Simulation summary

We ran r2SCAN+rVV10 with HSE06 band edges on the Au (001)/baddeleyite-type HfO2 (001) interface and found that its n-type Schottky barrier height is 2.18 eV. In the lab, Au on HfO2 shows a Schottky barrier for electrons of 3.7 eV (ALD film on (100) Si, internal photoemission). When the NiSb2 (010)/Bi2GeO5 (100) interface is calculated with r2SCAN+rVV10, the shortest distance across the interface is 2.10 angstrom and the interface dipole is -0.0679 eV. When the ZnTe (110)/SrNb2O6 (010) interface is calculated with r2SCAN+rVV10 with HSE06 band edges, the barrier height for holes going from ZnTe to SrNb2O6 is 3.18 eV and the barrier height for electrons going from SrNb2O6 to ZnTe is 0.706 eV. When SrCa2O3 in P-3m1, no. 164 is calculated with DFT-HSE06, the calculated smallest valence-to-conduction band separation at the same k-point is 5.31 eV and the calculated band gap including spin-orbit coupling is 4.99 eV. We ran r2SCAN+rVV10 with HSE06 band edges on a film of WC (10-10) on BaNiF6 (11-20) (remark: this method failed a lab check: a barrier's change between two metals on one substrate) and found that its n-type Schottky barrier height is 0.522 eV and its p-type Schottky barrier height is 3.46 eV. When R-3m Bi2Se3(0001) on P21/c NdCuS2(001) is calculated with r2SCAN+rVV10, the W_sep is 0.378 J/m2, the shortest distance across the interface is 2.61 angstrom and the interface dipole is 0.379 eV. When an In2Se3-oct/ZrSeS van der Waals heterostructure is calculated with HSE06 with r2SCAN's spin-orbit shift, the calculated Eg(ZrSeS) is 1.38 eV and the calculated Eg(In2Se3-oct) is 1.50 eV. When an Al3W gate on SiO2 is calculated with r2SCAN with HSE06 band edges (remark: a learned potential made the glass; doubtful), the p-type Schottky barrier height is 5.23 eV.